- In1 Ru2 Y2 (P4/mbm, tetragonal): r2SCAN reflectivity for light of wavelength 450 nm 56 %, reflectivity for light of wavelength 550 nm 57 %, reflectivity for light of wavelength 633 nm 58 %, reflectivity for light of wavelength 650 nm 59 %